Calculated properties

monoclinic HfO2, vacancy on the O sublattice adjacent to an In atom occupying a Hf lattice site, charge +2, spin 1/2, on the O site with 3 Hf at a mean 2.08 Å, about C1 symmetry, nucleus: O with 2 Hf at 2.03 to 2.16 Å and 1 In at 2.12 Å, 2.67 Å from the atom with the most spin / PBEsol on HSE06 geometries / ¹⁷O A_iso -8.28 MHz / b(¹⁷O) in A∥ = a + 2b -15.5 MHz / e²qQ/h for ¹⁷O -2.59 MHz / ∫(ρ↑ − ρ↓) dV over the atom's Voronoi cell 0.096 electrons
quartz (SiO2) (space group P3221, #154), O interstitial, charge -1, spin 1/2, about C1 symmetry, nucleus: O with 2 Si at 1.59 to 1.62 Å, 4.45 Å from the atom with the most spin / PBEsol on HSE06 geometries / ¹⁷O A_iso -9.66 MHz / b(¹⁷O) in A∥ = a + 2b -3.07 MHz / e²qQ/h for ¹⁷O -5.57 MHz / ∫(ρ↑ − ρ↓) dV over the atom's Voronoi cell 0.019 electrons